DFT results

r2SCAN with half a core hole run on amorphous InGaZnO4 of low density (5.53 g/cm³), O atom (neighbours Ga at 1.83 Å (which has 4 O), In at 2.14 Å (6 O), Zn at 2.15 Å (4 O), In at 2.59 Å (5 O)), defect-free, quenched sample 7, 1 eV broadening, energy scale calibrated to ZnO's measured peak (remark: such values missed their lab check; a learned potential made the glass) finished: O K-edge absorption onset at a cross section of 0.25 Mb = 531.68 eV, E_centroid (O K-edge XAS, 528–548 eV) = 538.35 eV, O K-edge NEXAFS peak position (1st of 3) = 533.7 eV, O K-edge XAS peak position (peak 2 of 3) = 535.7 eV, photon energy at the 3rd of 3 O K-edge absorption maxima = 537.2 eV